We ran RPBE on H diffusion along the Σ5 (210)[001] symmetric tilt grain boundary in fcc Au (remark: the same calculation in r2SCAN missed its lab check) and found that its segregation energy relative to the most stable site in bulk Au (negative = favourable) is -0.35 eV.